r²SCAN predicts that a (11-20) film of Ru2Co2NiAl5 (about 8 Å thick (on the ordered crystal's own axes), with Ga for the outermost Al) has a density of states within about 0.2 eV of the Fermi level of 0.586 states/eV per atom.
HSE06 gives a neutral H interstitial in Sr3Ag2In9 (space group C2/m) (28-atom cell, from the pure elements) (remark: doubtful: it includes the strain energy of another functional's geometry) a defect formation energy of 0.5 eV.
PBEsol predicts that the (110) surface plane of Sn₂Pb₃SeTe₄ (space group I4/mmm) (film thickness 12.6 Å) has a calculated band gap of 0.4 eV.
PBEsol gives the (100) surface of MoFeRhNi (space group I-4m2) (5.5 Å film) a density of states within about 0.2 eV of the Fermi level of 1.100 states/eV per atom, a spin polarisation near the Fermi level of -18.56 % and a largest spin moment on one atom of 2.916 μB.
HSE06 gives Cu₆As₂PS₇ (space group Pm) (distant pair) a density of states within about 0.4 eV of the Fermi level of 0.203 states/eV per atom.
PBEsol gives Pb5S3Te2 (space group R-3m) (remark: doubtful) a mean electron mass of 0.13 electron masses.
rMS-RPBEl gives the (100) surface plane of AuMg₂BaSi (space group I4mm) (film thickness 9.1 Å) a work function of 3.0 eV.
PBEsol gives a neutral Hf vacancy (site 3 of 3) in Hf5TiC2N4 (space group P-3m1) (36-atom cell, from the pure elements) a defect formation energy of 2.5 eV.
PBEsol gives the (110) surface plane of Ni₂Co₃Si₅ (space group P4/mmm) (film thickness 3.9 Å) (remark: doubtful) a density of states within about 0.2 eV of the Fermi level of 0.526 states/eV per atom.
r²SCAN predicts that the (112̄0) surface plane of Nb₃ZrC₃ (space group R3m) (film thickness 4.7 Å) has a density of states within about 0.2 eV of the Fermi level of 0.632 states/eV per atom.
mBEEF gives a P_{S} center in TaHfS₂Se₂ (space group C2/m) (1 in every 12 substituted) a density of states within about 0.4 eV of the Fermi level of 0.346 states/eV per atom.
PET-OMat-S+D3(BJ) (machine-learned potential) predicts that Hg₄ZnMgSe₆ (space group Cm) has a shear modulus (Hill average) of 15.54 GPa, a Young's modulus (Hill average) of 42.19 GPa, a highest zone-centre vibration of the computed cell of 287.7 cm⁻¹, an energy of mixing from MgHg2Se3 and ZnHg2Se3 in the Imm2 structure of 0.848 meV/atom, a Poisson's ratio (Hill average) of 0.358 and a longitudinal speed of sound in a polycrystal of 3.200 km/s.
PBEsol predicts that a Ni_{Co} center in L12 Co₃Ta (space group Pm3̄m) (1 in every 24 substituted) has a density of states within about 0.4 eV of the Fermi level of 1.054 states/eV per atom.
r²SCAN predicts that ZnInPS (space group R3m) has a mean electron mass of 0.15 electron masses.
HSE06 predicts that the (010) surface plane of ordered Hg₀.₄Zn₀.₆Se₀.₈Te₀.₂ (space group R3m) (film thickness 6.3 Å) has an ionization potential of 5.9 eV.
r2SCAN+rVV10 predicts that a Ga_{Sn} center in SnSSe (space group P6₃mc) (1 in every 8 substituted) (remark: doubtful: the moment doesn't fit the electron count, so bands are partly filled on this k-mesh) has a net spin moment of the cell of 0.779 μB and a largest spin moment on one atom of 0.191 μB.